DFT results

| Crystal | Case | Method | Remark | Result |
|---|---|---|---|---|
| isolated neutral As–Tl atom pair | zero of energy at infinitely separated atoms, lowest electronic state obtained | scalar-relativistic r2SCAN | not checked against measurements; lacks spin-orbit coupling, which matters here | interatomic potential at 1.1 Å 139.1 eV; interatomic potential at 1.2 Å 87.82 eV; interatomic potential at 1.3 Å 55.91 eV; interatomic potential at 1.4 Å 35.67 eV; interatomic potential at 1.5 Å 22.61 eV; interatomic potential at 1.6 Å 14.11 eV |
| hydroxylated (-111) surface of monoclinic HfO₂ with 2.3 terminal and 2.3 bridging OH groups per nm² | surface Hf atom (bonded to 7 O; 1.8 Å below the adsorbate-free surface's top heavy atom) beside reacted SiMe3(OMe) (split into C3H9Si (on O) and CH3O (on Hf)), adsorption density 0.76 nm⁻² | r2SCAN ΔSCF on r2SCAN+rVV10 geometries | its lab check passed, but had no case like this; its calibration, in a metal, may not carry over; other products may be lower; less sure for a transition metal in a compound | Hf 4f7/2 XPS peak position on a binding-energy scale zeroed at the adsorbate-free surface's vacuum level and calibrated with one measured line 21.50 eV |
| amorphous In-Ga-Zn oxide (In:Ga:Zn = 1:1:4) | O atom (bonded to 2 Ga and 1 Zn; 2.52 Å from the defect) at an O vacancy holding one H (charge +1; as H on metal; the missing O was bonded to 1 In, 1 Ga and 2 Zn; nearest metals Ga at 1.9 Å, Zn at 2.0 Å, In at 2.5 Å, Zn at 2.6 Å and Zn at 3.3 Å) | HSE06 on r2SCAN geometries | such values missed their lab check; a learned potential made the glass | ¹⁷O quadrupole coupling C_Q (eQV_zz/h) 4.53 MHz |
| amorphous In-Ga-Zn oxide (In:Ga:Zn = 1:1:2) | Zn atom (bonded to 4 O; 2.85 Å from the defect) at an O vacancy holding one H (charge +1; as H on metal; the missing O was bonded to 1 In and 2 Zn; nearest metals Zn at 1.8 Å, Zn at 1.9 Å, In at 2.8 Å, Zn at 2.8 Å and Zn at 3.3 Å) | LAK on r2SCAN geometries | such values missed their lab check; a learned potential made the glass | electric quadrupole interaction constant C_Q(⁶⁷Zn) -11.0 MHz |
| fragmentation pathway [RuO₂Cl₂]⁺ → RuO₂Cl + [Cl]⁺ (gas phase) | - | ωB97M-V//ωB97X-D3(BJ) | not checked against measurements | E_diss at 0 K 4.80 eV |
| N_S point defect in 1L Janus MoSSe (2H), free-standing | - | DFT-HSE06 | such sites, shapes and spins missed their lab check | net magnetic moment from spin at q = +1 0.0 Bohr magnetons; nearest-neighbor distance of the N atom (to Mo) in the +1 charge state 1.97 Å; q_Bader(N), charge state +1 -1.13 e; net magnetic moment from spin at q = 0 1 Bohr magnetons; nearest-neighbor distance of the N atom (to Mo) in the 0 charge state 1.99 Å; q_Bader(N), charge state 0 -1.12 e |
| pristine (100) surface of TiN | MoO2Br2 adsorbed on a full inhibitor layer of bis(dimethylamino)dimethylsilane (bound by SiMe2(NMe2)2 → SiC4H12N* + C2H6N*; 1.1 per nm²), less one molecule per cell,, 1.78 nm² of surface per supercell | r2SCAN+rVV10 | not checked against measurements; its electronic state is in doubt | molecular adsorption energy (negative if bound) -5.11 eV |
| a-InGaZnO₄ (low density, 5.53 g/cc) | O atom (bonded to 3 Ga; 3.96 Å from the defect) at interstitial H (charge -1; as a hydroxyl; nearest metals Zn at 2.4 Å, Zn at 2.6 Å, In at 2.8 Å, Zn at 3.2 Å and In at 3.3 Å) | HSE06 on r2SCAN geometries | such values missed their lab check; a learned potential made the glass; metals trap two of the electrons, and in HSE06 such forms are almost never as stable as charge +1 | ¹⁷O quadrupole coupling C_Q (eQV_zz/h) 5.55 MHz |